Simulation summary

| formula | system | functional | remark | result |
|---|---|---|---|---|
| 4H-SiC | W substituting for Si, in its lowest form at each charge | hybrid DFT (HSE06) | not checked against measurements | relaxation volume (charge 0) 7.8 Å³; slope of the formation energy with tensile biaxial strain in the (001) plane (charge 0) -249 meV/%; slope of the formation energy with tensile strain under uniaxial stress along [100] (charge 0) -98 meV/% |
| Fe on W's site in free-standing monolayer 2H-WS2 | - | hybrid DFT (HSE06) | such sites, shapes and spins missed their lab check | Bader charge of the Fe atom (charge -1) 1.16 e; net spin moment (charge -2) 4 μB; distance from the Fe atom to its nearest neighbour, S (charge -2) 2.43 Å; Bader charge of the Fe atom (charge -2) 1.20 e |
| clean (111) surface of copper | reaction Hf(OtBu)4 → C16H35HfO4* + H* (by C-H scission; Hf(OtBu)4 = tetrakis(tert-butoxo)hafnium) at a full inhibitor layer of ethanol (bound by EtOH → C2H5O* + ½ H2; 4.7 per nm²), less one molecule per cell,, 1.48 nm² cell, gas at 10 Pa | transition-state theory on r2SCAN+rVV10 | not checked against measurements; assumes that the H is carried off; the inhibitors move aside, over an unknown barrier; with estimated vibrations | log10 of the net rate per site in s⁻¹, ignoring competing reactions (150 °C) -11.4; log10 of the net rate per site in s⁻¹, ignoring competing reactions (250 °C) -10.3; log10 of the net rate per site in s⁻¹, ignoring competing reactions (350 °C) -9.5 |
| interstitial hydrogen near the interface between amorphous HfO$_{2}$ and the underlying amorphous InGaZn$_{4}$O$_{7}$ | 2.7 Å into the amorphous HfO2 from interface 1, bonded to 1 O at charge +1, bonded to 1 Ga + 1 Zn at charge -1 | HISS | one site in one model; shallow levels aren't counted | stable charge across the gap of amorphous InGaZn4O7 1 e |
| indium zinc oxide (amorphous, 1 In per 3 Zn) | O atom (bonded to 1 In and 3 Zn; 2.63 Å from the defect) at an O vacancy (charge 0; the missing O was bonded to 1 In and 3 Zn; nearest metals Zn at 1.7 Å, Zn at 1.9 Å, In at 2.2 Å, Zn at 2.4 Å and Zn at 3.1 Å) | DFT (r2SCAN) | not checked against measurements; a learned potential made the glass; it may ionize in a larger cell; with the core hole its sign may differ | initial-state O 1s binding-energy shift (relative to its element's mean in the defect-free film) -0.37 eV; initial-state O 1s binding-energy shift (relative to the same atom without the defect) 0.16 eV |
| the gas-phase dissociation SnMe2(tBu) → SnMe(tBu) + CH3 | - | ωB97M-V//ωB97X-D3(BJ) | not checked against measurements | bond dissociation energy at 0 K 1.76 eV |
| amorphous hydrogenated silicon carbonitride (a-SiCN:H) containing 39 at.% hydrogen (Si$_{36}$N$_{22}$C$_{28}$H$_{54}$ model) | reaction Si-C + CH3OH → Si-OCH3 + H-C of one molecule with one Si-C bond, at one 1.89 Å bond picked as typical, with the attacked Si bonded to 3 N and 1 C, and the leaving C to 2 H and 2 Si at angles of 107°, 110° and 115° to the bond | PBE0-D3(BJ) on r2SCAN+rVV10 geometries | the same calculation in r2SCAN+rVV10 missed its lab check on reaction energies; the glass is a bond-switching model | reaction energy (from the free gas and the empty glass, negative if favourable) 0.29 eV |
| the reaction Rh(CH2CHCHCH2)Cp(g) + 18 N2O(g) → Rh(s) + 9 CO2(g) + 11/2 H2(g) + 18 N2(g) | - | rev-vdW-DF2 | this method missed its lab check, putting depositions too far uphill | electronic reaction energy -41.68 eV; reaction free energy with each gas at 1 bar (200 °C) -52.36 eV; reaction free energy with each gas at 1 bar (300 °C) -54.23 eV; reaction free energy with each gas at 1 bar (400 °C) -56.15 eV |